DFT results

bixbyite diindium trioxide [Ia-3], S on the O site, N↑ − N↓ equivalent to 0 μB at q = +4 and 1 μB at q = +3, higher-lying local minimum at q = +4; HSE (remark: the same atoms are lower as another defect; one charge is never the lowest (negative U); one vibration describes it poorly; the host also self-traps holes; such barriers missed their lab check, and real ones can be far lower); ΔE_b for hole capture, q = +3 (classical, from potential energy curves along the configuration coordinate): 0.66 eV
OH-functionalized 4H-SiC(0001) with one group per top-layer Si atom, band of the bend of OH bonded to Si (the lower in wavenumber of 2 such; 11 modes per cell), A_cell = 1.0 nm²; rev-vdW-DF2 (remark: not checked against measurements; an idealized termination); infrared band strength per cell for out-of-plane polarisation: 0.0 km/mol
the gas-phase dissociative electron attachment e⁻ + SiF2ClBr → SiF2Cl + Br⁻; r2SCAN-D4//ωB97X-D3(BJ) (remark: not checked against measurements); thermodynamic threshold (T = 0 K): 0.74 eV
HBr adsorption complex on OH-covered amorphous InGaZnO4, with 6.9 OH groups/nm², adsorbed as the whole molecule, 0.86 per square nanometre; r2SCAN+rVV10 (remark: one small patch, and a learned potential made the glass; the surface is metastable, as it has a lower form; at best metastable, as a reacted form is lower in r2SCAN+rVV10); E_def,surf: 0.08 eV; molecular deformation energy on adsorption: 0.05 eV; interaction energy of the deformed adsorbate and surface: -0.60 eV; nonlocal dispersion contribution to the adsorption energy: -0.17 eV; ΔZPE of adsorption: 0.04 eV; ω_max of the adsorbate (harmonic): 1854 cm⁻¹
aqueous half-reaction [MoO2Cl(OH)(H2O)2] + e⁻ ⇌ [MoOCl(OH)3(H2O)]⁻; ωB97M-V/SMD//B3LYP-D4 with 12 explicit outer waters (remark: the method's mean absolute error on like measurements is 0.19 V); standard electrode potential relative to the standard hydrogen electrode (SHE): 0.12 V
bare Cu(111), bis(dimethylamino)dimethylsilane adsorbed, 0.88 nm² cell; r2SCAN+rVV10; closest approach of the molecule's N to any surface Cu atom: 2.35 angstrom; relative lengthening of the molecule's most elongated Si-N bond upon adsorption: 3 %; net Bader charge on the adsorbed molecule: 0.01 e
the reaction SiI2CH3* → CH3* + SiI2* on Si-terminated C54-TiSi2(111); RPBE//rev-vdW-DF2; intrinsic activation energy of the surface step, from the adsorbed reactant: 0.95 eV
AlH(N(CH3)2) adsorbed at the Al/Rh-terminated (110) face of RhAl; RPBE//rev-vdW-DF2 (remark: the same calculation in rev-vdW-DF2 missed its lab check); formation energy w.r.t. Al(s) + CH4(g) + NH3(g) + H2(g): 0.48 eV
amorphous CaMgSi2O6, reaction Mg-O + H2O → Mg-OH + H-O of one molecule with one Mg-O bond, mean over 3 typical bonds; rev-vdW-DF2 on r2SCAN+rVV10 geometries (remark: barely checked against measurements; a learned potential made the glass; probably about 0.2 eV too low, to judge by coupled cluster on molecules; the search is unsure in glasses with a metal; at some sites the attacked bond doesn't fully break); saddle-point energy (isolated molecule + pristine glass taken as zero): 1.05 eV
β-trisilicon tetranitride, C–Mg defect pair (C_Si–Mg_Si), charge 0, atom: Mg with 4 N at 1.93 to 2.07 Å, part of the defect; r2SCAN ΔSCF (remark: such values missed their lab check, which had only other elements; the frozen core may make Mg's shifts 10 to 20% too large); Mg 2p core-level binding energy shift relative to substitutional Mg on the Si site in charge state -2: 1.93 eV; initial-state component of the Mg 2p XPS chemical shift, referenced to magnesium substituting for silicon in the -2 charge state: 1.89 eV; final-state screening term in ΔE_B(Mg 2p) relative to Mg_Si(q = -2): 0.04 eV
aqueous-phase, H2PO4⁻-mediated Si–N hydrolysis of the SiN_x cluster model Si(OH)3-N(SiH3)2, 3 additional explicit water molecules, 1 M etchant, associative mechanism; B3LYP-D4/C-PCM (remark: this method missed its lab check; ωB97M-V's Si-N barriers are far below those from measured etch rates); ΔG at 25 °C from the lower to the upper of the two points defining the ωB97M-V barrier: 77.0 kJ/mol
polar orthorhombic (Pca21) HfO2 with Ti on 6.25% of the cation sites, stress-free, one quasi-random Hf30Ti2O64 cell; LDA (remark: not checked against measurements); mean optical dielectric constant: 5.32